Simulation summary

diamond cubic Si in Fd-3m, interstitial N next to interstitial O, charge +1 by r2SCAN (remark: such values missed their lab check; one k-point can split like atoms by about 0.3 eV; the frozen core may make Si's shifts 10 to 20% too large) -> initial-state Si 2p binding-energy shift from the perfect crystal (mean over 2 atoms 1.3 Å from the defect's centre) 1.54 eV, initial-state Si 2p binding-energy shift from the perfect crystal (one atom 3.0 Å from the defect's centre, the lower in value of 2 sorts there) 0.70 eV, initial-state Si 2p binding-energy shift from the perfect crystal (one atom 3.0 Å from the defect's centre, the higher in value of 2 sorts there) 1.37 eV, initial-state Si 2p binding-energy shift from the perfect crystal (mean over 4 atoms 3.1 Å from the defect's centre) 0.18 eV, initial-state Si 2p binding-energy shift from the perfect crystal (mean over 2 atoms 4.0 Å from the defect's centre) 0.36 eV, initial-state Si 2p binding-energy shift from the perfect crystal (mean over 2 atoms 4.1 Å from the defect's centre, the lower in value of 2 sorts there) 0.07 eV
4H-SiC, complex of a silicon antisite on the carbon site and a vacant carbon site, 4H structure, charge state +2, at the carbon site coordinated by 4 silicon atoms at 1.89 Å by r2SCAN (remark: such values missed their lab check; the frozen core may make Si's shifts 10 to 20% too large) -> initial-state Si 2p binding-energy shift from the perfect crystal (one atom 1.3 Å from the defect's centre) 0.74 eV, initial-state Si 2p binding-energy shift from the perfect crystal (one atom 1.5 Å from the defect's centre) -1.65 eV, initial-state Si 2p binding-energy shift from the perfect crystal (one atom 2.6 Å from the defect's centre) 1.47 eV, initial-state Si 2p binding-energy shift from the perfect crystal (one atom 2.7 Å from the defect's centre, the 3rd highest in value of 3 sorts there) 0.13 eV, initial-state Si 2p binding-energy shift from the perfect crystal (one atom 2.7 Å from the defect's centre, the 2nd highest in value of 3 sorts there) 0.19 eV, initial-state Si 2p binding-energy shift from the perfect crystal (one atom 2.7 Å from the defect's centre, the highest in value of 3 sorts there) 1.61 eV